We ran r2SCAN meta-GGA on AlMoV$_4$ in P4/mmm, tetragonal (pressure: 4 GPa) and found that its (V − V$_0$)/V$_0$ is -2.034 %.
We ran r2SCAN meta-GGA on AlB2N2P in I-4m2 (at 5 GPa) and found that its (V − V$_0$)/V$_0$ is -2.145 %.
We ran DFT (PBEsol) on Pt3Ni2Au in P4/mmm (at 5 GPa) and found that its (V − V$_0$)/V$_0$ is -1.964 %.
We ran r2SCAN meta-GGA on ordered Ga$_{0.5}$Al$_{0.5}$N in P4/mmm, tetragonal (pressure: 12 GPa) and found that its (V − V$_0$)/V$_0$ is -4.083 %.
When ordered Si$_{0.5}$Ge$_{0.1}$Sn$_{0.4}$ in R3m, rhombohedral (pressure: 4 GPa) is calculated with r2SCAN meta-GGA, the (V − V$_0$)/V$_0$ is -5.248 %.
We ran r2SCAN meta-GGA on beta-TeO$_3$ (pressure: 2 GPa) and found that its (V − V$_0$)/V$_0$ is -1.794 %.
When CdZn2Se3 in P3m1 (at 4.5 GPa) is calculated with HSE06 hybrid DFT, the (V − V$_0$)/V$_0$ is -6.594 %.
When TiSi$_2$C$_3$ in P3m1, trigonal (pressure: 10 GPa) is calculated with r2SCAN meta-GGA, the (V − V$_0$)/V$_0$ is -4.435 %.
When ordered Ge$_{0.5}$Si$_{0.5}$C in R3m, rhombohedral (pressure: 5 GPa) is calculated with r2SCAN meta-GGA, the (V − V$_0$)/V$_0$ is -2.514 %.
When Al$_8$NP$_7$ in P$\bar{4}$m2, tetragonal (pressure: 3 GPa) is calculated with r2SCAN meta-GGA, the (V − V$_0$)/V$_0$ is -2.827 %.
When TiSnS$_2$Se$_2$ in P3m1, trigonal (pressure: 4 GPa) is calculated with r2SCAN+rVV10, the (V − V$_0$)/V$_0$ is -8.799 %.
When Au$_6$PdCd in I4/mmm, tetragonal (pressure: 2 GPa) is calculated with r2SCAN meta-GGA, the (V − V$_0$)/V$_0$ is -1.296 %.
We ran r2SCAN meta-GGA on B$_2$NP in P$\bar{4}$m2, tetragonal (pressure: 6 GPa) and found that its (V − V$_0$)/V$_0$ is -2.444 %.
We ran r2SCAN meta-GGA on Ti$_2$ZrHfAs$_2$ in I4mm, tetragonal (pressure: 5 GPa) and found that its (V − V$_0$)/V$_0$ is -3.131 %.
When Au$_6$Nb$_2$Ta in R$\bar{3}$m, rhombohedral (pressure: 4 GPa) is calculated with r2SCAN meta-GGA, the (V − V$_0$)/V$_0$ is -1.884 %.
When Li$_7$O$_2$Cl$_3$ in I4/mmm, tetragonal (pressure: 6 GPa) is calculated with r2SCAN meta-GGA, the (V − V$_0$)/V$_0$ is -9.463 %.